Formula	Symmetry	Theory	Result
Fe3 Ni1 Pt2	C2/m	PBE	mean separation ⟨d⟩ between nickel and its 12 closest neighbors 2.649 Å; mean separation ⟨d⟩ between platinum and its 12 closest neighbors 2.660 Å
Co5 Cu2 Ni1	P2/m	PBEsol	mean separation ⟨d⟩ between nickel and its 12 closest neighbors 2.446 Å; mean separation ⟨d⟩ between cobalt and its 12 closest neighbors 2.462 Å